{"compound": "phosphosilicate glass with one P to eight Si (modelled as Si32P4O74)", "system": "one HF molecule, at one cell's bottleneck, in a ring of 6 Si, 2 P and 8 O atoms, centred 2.18 Å from the nearest atom of the undisturbed glass, closest contact H to O 1.66 Å", "method": "PBE0-D3(BJ) on r2SCAN+rVV10 geometries", "remark": "not checked against measurements; the glass is a bond-switching model", "activation energy for permeation, from the gas phase to the top of the easiest path through the glass [eV]": 0.23, "migration energy Em (deepest site to the peak of the lowest-barrier path across the glass) [eV]": 0.84}
{"compound": "PdO + F channel of gas-phase PdOF dissociation", "method": "PBE0-D3(BJ)//ωB97X-D3(BJ)", "remark": "not checked against measurements", "bond dissociation energy at 0 K [eV]": 3.76}
{"compound": "hexagonal Co", "space_group": "P63/mmc, #194", "system": "decohesion at a (0001) layer of interstitial hydrogen atoms, hydrogen sheet concentration 6.37/nm², equivalent to 1 in every 3 primitive planar cells, neutral supercell, split at an interlayer distance of 1.98 Å", "method": "RPBE on rescaled PBEsol geometries", "remark": "not checked against measurements", "relaxed W_sep (total for the two surfaces) [J m-2]": 3.15}
{"compound": "OH-terminated α-cristobalite SiO2(101) with 4.9 single Si-OH groups per nm²", "system": "band of the antisymmetric Si-C stretch of CH3 bonded to Si (mixed with the rock of CH3 bonded to Si; skeletal bend at Si bonded to two C, N and O; one mode per cell) at the reacting site after the step O-H* + SiMe2(NMe2)2 → O-SiMe2(NMe2)* + HNMe2, cell area 1.6 nm²", "method": "PBEsol", "remark": "such values missed their lab check in r2SCAN+rVV10; the product may have lower forms", "harmonic frequency [cm⁻¹]": 792}
{"compound": "hydroxylated monoclinic HfO2 (-111) facet with 2.3 terminal OH and 2.3 μ-OH groups per nm²", "system": "Si atom (in C2H7OSi; bonded to O and 2 C, and to O of the surface) of the adsorbed product of the step O-SiMe2(NMe2)* + H2O → O-SiMe2(OH)* + HNMe2 (earlier: SiMe2(NMe2)2 binds at O-H and loses NMe2 as HNMe2), coverage 0.76 × 10¹⁴ cm⁻²", "method": "HSE06 ΔSCF on r2SCAN+rVV10 geometries", "remark": "not checked against measurements; the product may have lower forms", "ΔEb(Si 2p3/2) vs. gas-phase (CH3)2Si[N(CH3)2]2 (Si bonded to 2 N and 2 C) [eV]": 0.68}
{"compound": "bare Ir(111)", "system": "reacted Si2H6 (split into H2Si2 (on Ir) and 4 × H (on Ir)), coverage 0.98 per nm²", "method": "r2SCAN on r2SCAN+rVV10 geometries", "remark": "other products may be lower", "work function after adsorption [eV]": 4.61}
{"compound": "graphite (0001) substrate", "system": "one impact of a neutral 42 eV Ar atom, target at 0 K, bombarded at normal incidence, line of incidence 0.70 and 0.72 Å from two C atoms in the top surface plane, depth zero at the highest host atom, negative on the vacuum side", "method": "r2SCAN molecular dynamics", "remark": "one trajectory, not a mean", "depth z of the projectile 0.9 fs into the simulation [Å]": -3.32, "depth z of the projectile 5.5 fs into the simulation [Å]": -2.67, "depth z of the projectile 10.1 fs into the simulation [Å]": -2.02, "depth z of the projectile 15.1 fs into the simulation [Å]": -1.38, "depth z of the projectile 18.7 fs into the simulation [Å]": -1.01, "depth z of the projectile 23.3 fs into the simulation [Å]": -0.69}
{"compound": "decomposition of adsorbed Ru(PF3)5 to adsorbed Ru(PF3)4 and adsorbed PF3 on the Ru(0001) surface", "method": "RPBE//rev-vdW-DF2", "remark": "the saddle is mainly another motion than the bond's breaking; the reactant is unbound in this method, so this means little", "energy barrier for the surface reaction from the adsorbed initial state [eV]": 1.64}
{"compound": "gaseous TaO(NH2)2⁺", "system": "singlet, cation of: diamidooxotantalum", "method": "ωB97X-D3(BJ)", "net atomic charge of tantalum in the Hirshfeld scheme [e]": 1.17, "net atomic charge of oxygen in the Hirshfeld scheme [e]": -0.30, "Hirshfeld partial charge of each amido group [e]": 0.06}
{"compound": "clean Cu(111) surface", "system": "inhibitor layer of aniline (bound by aniline → C6H6N* + ½ H2), 1.48 nm² supercell", "method": "r2SCAN+rVV10", "remark": "this method missed its lab check on layers' densities and losses", "differential reaction energy per molecule between coverages of 0 and 0.7 nm⁻² [eV]": -0.46, "differential reaction energy per molecule between coverages of 0.7 and 1.3 nm⁻² [eV]": -0.41, "differential reaction energy per molecule between coverages of 1.3 and 2 nm⁻² [eV]": -0.35, "differential reaction energy per molecule between coverages of 2 and 2.7 nm⁻² [eV]": -0.47, "differential reaction energy per molecule between coverages of 2.7 and 3.4 nm⁻² [eV]": -0.28, "differential reaction energy per molecule between coverages of 3.4 and 4 nm⁻² [eV]": -0.49}
{"compound": "Cr + Kr system (two neutral atoms in free space)", "system": "lowest-lying state found, measured from the free-atom dissociation limit", "method": "scalar-relativistic CCSD(T)", "remark": "not checked against measurements", "pair potential V(r) at r = 0.9 Å [eV]": 193.1, "pair potential V(r) at r = 1 Å [eV]": 123.9, "pair potential V(r) at r = 1.1 Å [eV]": 81.72, "pair potential V(r) at r = 1.2 Å [eV]": 54.09, "pair potential V(r) at r = 1.3 Å [eV]": 36.42, "pair potential V(r) at r = 1.4 Å [eV]": 24.75}
{"compound": "the gas-phase silylation Ga(CH3)3 + SiH4 → Ga(SiH3)(CH3)2 + CH4", "method": "CCSD(T)//ωB97X-D3(BJ)", "remark": "not checked against measurements", "enthalpy change from reactants to products at 298 K [kJ mol⁻¹]": -21.6}
{"compound": "gas-phase dissociative electron attachment e⁻ + MeNH2 → CH3 + NH2⁻", "system": "parent molecule: methylamine", "method": "ωB97M-V//ωB97X-D3(BJ)", "remark": "not checked against measurements", "thermodynamic threshold energy at 0 K [eV]": 2.91}
{"compound": "Ta at the Mo(001)/TiN(001) coincidence interface", "system": "one solute atom per 0.79 nm², with TiN strained -0.7% and -0.7% to fit a 8:9 surface-cell match at 45° rotation", "method": "r2SCAN", "remark": "this method missed its lab check; an idealized interface, with no sites tried inside the TiN", "ΔW_sep per solute atom (Rice-Wang), solute on the TiN fracture surface, negative for embrittlement [eV]": 5.10, "ΔW_sep (solute on the TiN fracture surface) [J m-2]": 1.03}
{"compound": "TaC", "space_group": "Fm-3m", "system": "dissolved Ni, rich limits set by the pure elements or spontaneous vacancies, ignoring other compounds", "method": "RPBE on r2SCAN geometries", "remark": "the same calculation in r2SCAN missed its lab check", "Q (V_C mechanism, equilibrium, Ta-rich, from the most stable site) [eV]": 2.46, "equilibrium activation energy for diffusion by the C vacancy mechanism, relative to its most stable site (C-rich limit) [eV]": 3.15}
{"compound": "wurtzite AlN", "space_group": "P63mc", "system": "interstitial N, charge 0, spin 1/2, about Cs symmetry, nucleus: N with 1 N at 1.36 Å and 3 Al at 1.84 to 2.23 Å, part of the defect, 1.36 Å from the atom with the most spin", "method": "HSE06", "¹⁴N A-tensor eigenvalue of smallest magnitude [MHz]": -8.82, "¹⁴N A-tensor eigenvalue of intermediate magnitude [MHz]": -9.22, "principal ¹⁴N hyperfine coupling constant of largest magnitude [MHz]": 31.4, "core-polarization contribution to the ¹⁴N isotropic hyperfine coupling constant [MHz]": -12.6}
{"compound": "interstitial O2 in a-InGaZnO with In:Ga:Zn = 2:1:2", "system": "cavity-adjacent position occupied in the 0 charge state by spin-triplet O2, both O atoms uncoordinated by metal", "method": "r2SCAN", "remark": "a learned potential made the glass; not checked against measurements, and a related check on crystals missed; one site in one model; in a larger cell the conduction band may take its electrons", "effective correlation energy U_eff [eV]": 0.48}
{"compound": "N at the Σ5 (210)[001] symmetric tilt grain boundary in bcc Mo", "system": "one solute atom per 0.89 nm²", "method": "PBEsol", "remark": "the same calculation in r2SCAN missed its lab check", "minimum segregation energy over all sites, relative to an interstitial site in bulk Mo (negative if bound) [eV]": -2.21}
{"compound": "wurtzite AlN with Zn on 12.5% of the cation sites and compensating vacancies on 4.17% of the N sites", "system": "stress-free, one quasi-random Al42Zn6N46 cell, single domain", "method": "r2SCAN", "remark": "the same calculation in r2SCAN+rVV10 missed its lab check", "piezoelectric strain coefficient d33 [pm/V]": 5.6, "piezoelectric strain coefficient d31 [pm/V]": -2.3, "piezoelectric strain coefficient d15 [pm/V]": -3.0, "clamped-film piezoelectric coefficient d33,f along c [pm/V]": 4.22}
{"compound": "aqueous [Y(H3SiO4)(H2O)7]²⁺", "system": "dodecahedral, singlet, ligand bound by 1 O, protonated at O ×3; ligand, in any protonation state: silicate", "method": "ωB97M-V/SMD//B3LYP-D4 with no outer waters", "energy of the highest occupied molecular orbital [eV]": -10.938, "energy of the lowest unoccupied molecular orbital (which may be diffuse) [eV]": 0.301, "continuum solvation free energy ΔG_solv [kJ mol⁻¹]": -891.0, "dipole moment relative to the centre of mass [D]": 12.92}
{"compound": "AlN:Be,Hf (4.17 and 4.17 cat%, respectively), layered hexagonal structure with the layers fixed flat", "system": "fully relaxed Al44Be2Hf2N48 supercell, one special quasi-random structure", "method": "r2SCAN+rVV10", "cell volume normalized per cation site [Å^3]": 19.63, "lattice parameter ratio c/a": 1.268}
{"compound": "amorphous In-Ga-Zn-O (In:Ga:Zn = 3:1:1)", "system": "Ga atom (bonded to 5 O; to 4 O without the defect; 3.87 Å from the defect) at interstitial H (charge -1; as a hydroxyl; nearest metals In at 2.5 Å, In at 2.6 Å, In at 2.7 Å, Zn at 2.8 Å and In at 2.8 Å)", "method": "LAK on r2SCAN geometries", "remark": "such values missed their lab check; a learned potential made the glass; metals trap two of the electrons, and in HSE06 such forms are almost never as stable as charge +1; includes a lasting rearrangement of the glass", "C_Q (e²qQ/h) of ⁷¹Ga [MHz]": -14.4}
{"compound": "amorphous In-Ga-Zn-O (In:Ga:Zn = 2:1:3)", "system": "O atom (bonded to 2 In and 1 Ga; 3.10 Å from the defect) at an O vacancy (charge 0; the missing O was bonded to 2 In, 1 Ga and 1 Zn; nearest metals In at 1.9 Å, In at 2.2 Å, Ga at 2.4 Å, Zn at 3.0 Å and Zn at 3.4 Å)", "method": "LAK on r2SCAN geometries", "remark": "such values missed their lab check; a learned potential made the glass; includes a lasting rearrangement of the glass", "NQCC C_Q for ¹⁷O [MHz]": 4.60}
{"compound": "missing oxygen atom in the amorphous In2O3 network", "system": "simulation cell of 180 atoms, sample ID 3", "method": "DD-PBE0 + transition-state theory with r2SCAN prefactors", "remark": "a learned potential made the glass; not checked against measurements", "log10(D [cm²/s]) (q = +2, T = 100 °C)": -17.3, "log10(D [cm²/s]) (q = +2, T = 200 °C)": -14.1, "log10(D [cm²/s]) (q = +2, T = 300 °C)": -12.0, "log10(D [cm²/s]) (q = +2, T = 400 °C)": -10.5}
{"compound": "amorphous In-Ga-Zn-O (In:Ga:Zn = 1:1:2)", "system": "Zn atom (neighbours O at 2.02, 2.04, 2.04 and 2.13 Å; H at 1.67 Å; nearest metal Zn at 2.82 Å; 1.66 Å from the defect) at interstitial H (charge -1; as H on metal; nearest metals Zn at 1.7 Å, In at 1.9 Å, Zn at 2.3 Å, Zn at 2.9 Å and Ga at 3.1 Å)", "method": "r2SCAN ΔSCF", "remark": "not checked against measurements; a learned potential made the glass; usually not the lowest form at this charge; includes a lasting rearrangement of the glass; without the cell's charged background, about 0.2 eV higher per unit of positive charge", "Zn 2p XPS binding energy shift vs. the mean over Zn atoms in the defect-free film [eV]": -0.09}
{"compound": "cubic Si", "space_group": "Fd-3m, #227", "system": "cleavage along a (111) plane doped with In at Si sites, In coverage 1.95 atoms nm⁻² or 1 per 4 primitive 1×1 cells of the plane, no net cell charge, cut through a 2.36 Å interlayer gap, In embedded in the bulk before separation", "method": "r2SCAN", "remark": "on a k-mesh that may miss the band edges", "calculated Eg (including defect states, if any) [eV]": 0.00}
{"compound": "Ge-I", "system": "Si interstitial, charge q = 0, n_def = 1×10²⁰ cm⁻³", "method": "HSE06 (partly with r2SCAN force constants) + T-matrix and Boltzmann transport", "remark": "the same calculation in r2SCAN missed its lab check; from a small supercell, whose images affect the defect strongly", "lattice contribution to the thermal conductivity at 200 K [W/m·K]": 52.0, "lattice contribution to the thermal conductivity at 400 K [W/m·K]": 29.5, "lattice contribution to the thermal conductivity at 600 K [W/m·K]": 21.0}
{"compound": "tetragonal (P42/nmc) HfO2 with Si on 6.25% of the cation sites", "system": "clamped to the polar phase's (001) plane at +1% biaxial strain, in its own lowest orientation, one quasi-random Hf30Si2O64 cell", "method": "PBEsol", "remark": "not checked against measurements; the tetragonal cell is distorted, and is tetragonal only on average", "⟨ε∞⟩": 4.95}
{"compound": "clean W(110) surface", "system": "C atom (bonded to 3 H and C) of intact adsorbed BuOH, coverage 0.88 × 10¹⁴ cm⁻²", "method": "PBEsol ΔSCF on r2SCAN+rVV10 geometries", "remark": "not checked against measurements; the hole is probably overscreened in this small cell", "core-level C 1s binding-energy shift (relative to C bonded to 3 H and C in gaseous BuOH, after adding the adsorbate-free surface's work function) [eV]": -0.81}
{"compound": "low-density amorphous structure of InGaZnO4 at 5.53 grams per cubic centimetre", "system": "O atom (bonded to 1 In, 1 Ga and 1 Zn; 2.75 Å from the defect) at an O vacancy holding two H (charge +2; as one H on metal and a hydroxyl; the missing O was bonded to 2 In and 1 Zn; nearest metals In at 2.1 Å, In at 2.1 Å, Zn at 2.6 Å, Zn at 3.6 Å and Zn at 3.6 Å)", "method": "r2SCAN", "remark": "not checked against measurements; a learned potential made the glass; without the cell's charged background, about 0.2 eV higher per unit of positive charge; with the core hole its sign may differ", "initial-state O 1s binding energy relative to the average for oxygen in the defect-free film [eV]": 0.22, "initial-state O 1s core-level binding energy shift relative to the same atom in the defect-free structure [eV]": 0.49}
{"compound": "WC-type TaN", "system": "Be incorporated on the Ta sublattice", "method": "r2SCAN", "remark": "not checked against measurements", "Ω_rel [Å^3]": -2.8, "local moment of the impurity atom [μB]": 0.1, "ΔM_tot (defective minus pristine cell) [μB]": 2.2, "rate of change of formation energy with (001) in-plane biaxial tensile strain [meV/%]": 108, "formation energy change per unit tensile strain under [100] uniaxial stress [meV/%]": 38}
{"compound": "interstitial Mg in organosilicate glass (SiCOH) where methyl groups number one-third of the Si atoms", "system": "charge state +2, averaged over cells", "method": "r2SCAN", "remark": "the glass is a bond-switching model", "Bader charge of Mg at the start of migration [e]": 1.79, "total magnetisation at the starting point of the migration path [μB]": 0, "dNN(Mg) in the initial state of migration [Å]": 2.09, "strain energy of the glass in the initial state of migration [eV]": 2.15}